Computed values

We ran DD-r²SCAN on Be on B's site next to a vacancy of N in BN [F-43m] (in its lowest form at each charge) (remark: not checked against measurements) and found that its lowest principal value of the elastic dipole (positive if it expands the crystal) (charge +2, Fermi level at the valence band top) is 7.7 eV, its middle principal value of the elastic dipole (positive if it expands the crystal) (charge +2, Fermi level at the valence band top) is 19.4 eV and its highest principal value of the elastic dipole (positive if it expands the crystal) (charge +2, Fermi level at the valence band top) is 19.4 eV.

We ran DFT (r2SCAN) on C_i in cubic boron monoarsenide [F-43m] (ground-state configuration along the migration path) (remark: not checked against measurements) and found that its lowest principal value of the elastic dipole (positive if it expands the crystal) (charge -2, Fermi level at the valence band top) is -2.6 eV, its middle principal value of the elastic dipole (positive if it expands the crystal) (charge -2, Fermi level at the valence band top) is 4.9 eV and its highest principal value of the elastic dipole (positive if it expands the crystal) (charge -2, Fermi level at the valence band top) is 28.4 eV.